DFT results

At the ωB97M-V//r2SCAN+rVV10 level, the reaction O-H* + HfCp(NMe2)3 → O-Hf(C5H5)(NMe2)2* + HNMe2 (HfCp(NMe2)3 = (cyclopentadienyl)tris(dimethylamido)hafnium) at a full inhibitor layer of 1,3-dimethylimidazol-2-ylidene (bound by IMe + H* → C5H9N2*; 0.7 per nm²) on amorphous SiO₂ with 4.1 OH/nm² (slab cell with a surface area of 1.45 nm²) (remark: not checked against measurements; an unconfirmed saddle; one patch of a glass that a learned potential made; the slab has a lower form) shows a transition-state energy (relative to the separated reactants) of -1.05 eV and a shift of the transition-state energy by the inhibitor (inhibited less uninhibited surface, each at its best site) of 0.66 eV.

At the ωB97M-V//ωB97X-D3(BJ) level, gaseous GaMe2(NH3) (name: amminedimethylgallium) shows a change in the cation's energy on relaxing from the neutral's geometry of -1.16 eV and a change in the anion's energy on relaxing from the neutral's geometry (the anion is in loosely held pieces) of -0.51 eV.

According to DFT-r2SCAN, Cl impurity at the Sigma 11 (332) symmetric tilt boundary about [11̄0] in fcc Cu (lowest-energy site, one solute atom per 1.20 nm²) has a shortest Cl-Cu distance from the solute of 2.49 Å, a Bader charge of the Cl solute of -0.60 e and a Voronoi volume of the Cl solute of 14.6 Å³.

According to r2SCAN+rVV10, atomic S adsorbed on bare RuAl(110) (coverage 1.00 per nm²) has a shortest bond from adsorbate S to surface Al of 2.40 Å and a shortest bond from adsorbate S to surface Ru of 2.26 Å.

At the DFT-HSE06 level, an oxygen interstitial defect neighboring a carbon interstitial defect in silicon (Si) (charge +1, spin 1/2, about Cs symmetry, nucleus: O with 3 Si at 1.77 to 1.84 Å, part of the defect, 2.53 Å from the atom with the most spin) (remark: sensitive to the k-mesh) shows a principal ¹⁷O hyperfine value (smallest in size) of 2.38 MHz, a principal ¹⁷O hyperfine value (middle in size) of 3.10 MHz, a principal ¹⁷O hyperfine value (largest in size) of 3.90 MHz and a core-polarization part of the isotropic ¹⁷O hyperfine coupling of -0.45 MHz.

According to DFT-HSE06, migration of the arsenic interstitial in 4H-silicon carbide (path: the lowest for long-range travel within one plane, charge +1) (remark: a change of spin could lower the barrier; a rival form or path lies close; the supercell may bias an open shell's anisotropy; not checked against measurements) has a slope of the migration barrier with tensile biaxial strain in the (001) plane of 36 meV/%, a slope of the migration barrier with tensile strain under uniaxial stress along [100] (minimum over orientations) of 10 meV/% and a slope of the migration barrier with tensile strain under uniaxial stress along [100] (maximum over orientations) of 23 meV/%.

At the RPBE//r2SCAN+rVV10 level, the reaction O(surface) + F2(g) → 2 F(surface) + 1/2 O2(g) on structurally rearranged, initially clean (001) face of monoclinic HfO₂ with 0.9 oxygen atoms per square nanometer each replaced by 2 F (A = 1.05 nm² per surface cell) (remark: not checked against measurements; a rebuilt layer, which a real surface needn't reach) shows a mean reaction energy (from zero up to this coverage) of -5.53 eV.

According to DFT-r2SCAN, a Ga atom (bonded to 4 O; 2.36 Å from the defect) at an O vacancy holding one H (charge -1; as H on metal; the missing O was bonded to 3 Ga; nearest metals Ga at 1.8 Å, Ga at 2.4 Å, Ga at 2.5 Å, Ga at 2.6 Å and Zn at 3.0 Å) in a-Ga-Zn-O (cation ratio Ga:Zn = 2:1) (remark: not checked against measurements; a learned potential made the glass; metals trap two of the electrons, and in HSE06 such forms are almost never as stable as charge +1; without the cell's charged background, about 0.2 eV higher per unit of positive charge; with the core hole its sign may differ) has an initial-state Ga 1s binding-energy shift (relative to its element's mean in the defect-free film) of -0.23 eV and an initial-state Ga 1s binding-energy shift (relative to the same atom without the defect) of 0.08 eV.

At the DFT-r2SCAN level, an O atom (bonded to 2 Ga and 2 Zn; to 2 Ga and 1 Zn without the defect; 2.63 Å from the defect) at interstitial H (charge -1; as H on metal; nearest metals Zn at 1.5 Å, Ga at 2.5 Å, Ga at 2.7 Å, In at 2.9 Å and Ga at 3.0 Å) in non-crystalline InGaZnO₄ formed by cooling at 3 kelvin per picosecond (remark: such values missed their lab check; a learned potential made the glass; usually not the lowest form at this charge; includes a lasting rearrangement of the glass) shows a quadrupole coupling C_Q of ¹⁷O of 2.54 MHz and a field-gradient asymmetry η of 0.69.

At the rev-vdW-DF2//r2SCAN+rVV10 level, the reaction HI(g) → I(surface) + 1/2 H2(g) on I-adsorbed Ag(111) (θ = 1.2 I/nm², initially adsorbate-free surface) (A = 0.86 nm² per surface cell) (remark: r2SCAN+rVV10 missed its lab check) shows a mean reaction energy (from zero up to this coverage) of -1.48 eV.

At the r2SCAN+rVV10 level, HCl on hydroxylated m-ZrO₂ (1̄11) with 2.3 on-top OH, 2.3 bridging OH and 2.3 co-adsorbed H₂O molecules per nm² (coverage 0.75 per nm², reacted: split into Cl (on Zr) and H (on O), 1 Cl-H bond opened) (remark: not checked against measurements; other products may be lower) shows a reactive adsorption energy from the gas (negative if exothermic) of -1.74 eV.

According to r2SCAN-D4//ωB97X-D3(BJ), the gas-phase dissociative electron attachment e⁻ + Zr(CF3)Cl3 → ZrCl3⁻ + CF3 (remark: not checked against measurements; a ground state's spin is unsure) has a thermochemical threshold energy at 0 K of 1.38 eV.

At the r2SCAN ΔSCF level, a Ti atom (bonded to 6 N at 1.90 to 2.33 Å; bonded to the added N; in the electrode's outer plane) at N on O's site (2.1 Å into the monoclinic HfO2(010) from the electrode's outer plane) in a stack of HfO₂ (monoclinic, (010) orientation) between TiN(001) electrode layers (remark: atoms' shifts narrowly missed their lab check; one small model of the interface; the stack has a lower, rebuilt form; includes a wider rearrangement of the stack; atoms move off their sites) shows a core-level Ti 2p binding-energy shift (relative to the same atom without the defect) of 0.43 eV.

According to transition-state theory on r2SCAN+rVV10, the reaction Si-F + HBr → Si-Br + HF of one molecule with one Si-F bond in fluorinated silica glass (SiOF) at 7 at.% F (simulated as Si₃₆F₈O₆₈) (single 1.58 Å bond chosen as typical, d(Si–F) = 1.58 Å and d(Si–O) = 1.60, 1.62, 1.62 Å at the attacked Si, leaving F coordinated to 1 Si) (remark: not checked against measurements; the glass is a bond-switching model; no tunnelling or back reaction) has a log10 of the prefactor in s⁻¹ (including the zero-point term, 25 °C) of 12.0, a log10 of the rate constant in s⁻¹ (once the molecule is beside the bond, 400 °C) of -3.7, a log10 of the rate per bond in s⁻¹ (in equilibrium with the gas at 1 bar, 400 °C) of -7.1, a log10 of the prefactor in s⁻¹ (including the zero-point term, 400 °C) of 11.5, a log10 of the rate constant in s⁻¹ (once the molecule is beside the bond, 900 °C) of 2.6 and a log10 of the rate per bond in s⁻¹ (in equilibrium with the gas at 1 bar, 900 °C) of -1.7.

At the ωB97X-D3(BJ) level, gaseous AlF2⁻ (singlet, anion of: aluminium difluoride) shows a Hirshfeld charge on the Al atom of -0.17 e and a Hirshfeld charge on each F atom of -0.41 e.

At the CCSD(T)//ωB97X-D3(BJ) level, the gas-phase dissociative ionization e⁻ + AlCpCl → AlCp + Cl⁺ + 2 e⁻ (remark: not checked against measurements) shows a thermochemical threshold energy at 0 K of 15.60 eV.